DFT results

With DFT-r2SCAN, we obtain for NiTi6Ge2 (#189) a Vzz at the Ni nucleus of 8.44 ×10²¹ V/m², a η of the EFG at Ni of 0.07, an unsigned quadrupole coupling constant (QCC) of Ni of 33.1 MHz, a maximum nickel nuclear quadrupole resonance (NQR) frequency of 16.6 MHz, a Vzz at the Ge nucleus of 8.75 ×10²¹ V/m² and a η of the EFG at Ge of 0.01.

Calculations on Sr7Br2Cl12 (P-6) with r²SCAN+rVV10 yield a Bader partial charge averaged over Sr sites of 1.64 e, a Bader partial charge averaged over Br sites of -0.83 e and a Bader partial charge averaged over Cl sites of -0.82 e.

Calculations on CuV3P6O24 (#146) with DFT-HSE06 yield a calculated energy gap of 2.5 eV.

With r²SCAN+rVV10, we obtain for CsSrCuI4 (P21/m) a mean atomic volume of 40 Å3/atom.

Calculations on Hf4S (#13) with DFT-r2SCAN yield a second-order elastic constant C11 of 200 GPa, a second-order elastic constant C12 of 80.2 GPa, a second-order elastic constant C13 of 75.2 GPa, a second-order elastic constant C22 of 222 GPa, a second-order elastic constant C23 of 77.1 GPa and a second-order elastic constant C33 of 210 GPa.

With r²SCAN shifted to the HSE06 gap, we obtain for Al4Nd3LaO12 (#155) (remark: 4f levels left out) a direct absorption onset at α = 1 μm⁻¹ of 5.95 eV, a calculated absorption onset energy minus bandgap of 0.31 eV, a direct absorption onset at α = 10 μm⁻¹ of 6.61 eV, a direct contribution to the absorption coefficient at 589 nm of 0.00 per μm and a maximum theoretical PV efficiency for a 0.5-micrometer-thick absorber (direct absorption only) of 0.0 %.

With DFT-r2SCAN, we obtain for PaYN2Te (#107) an unsigned quadrupole coupling constant (QCC) of N of 0.635 MHz, a maximum nitrogen nuclear quadrupole resonance (NQR) frequency of 0.595 MHz, a Vzz at the Te nucleus of -1.04 ×10²¹ V/m² and a η of the EFG at Te of 0.00.

Calculations on CsReBrCl3 (Ama2) with DFT-HSE06 yield a calculated minimum direct band gap of 1.87 eV, a calculated Eg (with SOC) of 1.78 eV and a calculated min. direct gap (incl. SOC) of 1.78 eV.

With DFT-r2SCAN, we obtain for ThCo2Si2 (I4/mmm) (remark: metallic, and in good metals electrons carry most of the heat) a B/G ratio of 1.70, a longitudinal sound velocity of 5.70 km s⁻¹, a transverse sound velocity of 3.27 km s⁻¹, a mean acoustic wave velocity of 3.63 km s⁻¹, a TD of 432 K and a minimum lattice thermal conductivity κ_min of 1.1 W/m-K.

Calculations on Y3Ni4Zn2 (C2/m) with DFT-r2SCAN yield a mean atomic volume of 17 Å3/atom.

Calculations on CaSrSi3 (#63) with DFT-r2SCAN yield a ⟨V_Bader⟩(Sr) of 19.2 Å3, a ⟨V_Bader⟩(Ca) of 15.2 Å3 and a ⟨V_Bader⟩(Si) of 27.0 Å3.

Calculations on SnLa2Si2 (#127) with DFT-r2SCAN (remark: metallic, and in good metals electrons carry most of the heat) yield a B/G ratio of 2.27, a longitudinal sound velocity of 4.22 km s⁻¹, a transverse sound velocity of 2.22 km s⁻¹, a mean acoustic wave velocity of 2.49 km s⁻¹, a TD of 251 K and a minimum lattice thermal conductivity κ_min of 0.55 W/m-K.